r²SCAN run on Si(110), with one H on each top Si atom, then modified (added H: 4.8 per nm²), recoil ejection of SiH3 from the surface, whole SiH₃ group kicked along the outward surface normal, 1 Si–Si bond to the surface, group's Si atom 0.97 Å below the topmost atom, 1.25 nm² cell, 0 K finished: length of its Si-Si bond to the surface (before the kick) = 2.35 Å, mean Si-H bond length within the group (before the kick) = 1.49 Å, group Bader charge q_Bader before recoil = 0.09 e